Computed values

Compound  Symmetry  Functional  Remark  Energy of mixing from In2Te5 and In2S5 in the C2/m structure [meV/atom]
In2TeS4  C2/m  r2SCAN0  doubtful: it includes the strain energy of another functional's geometry  -166.7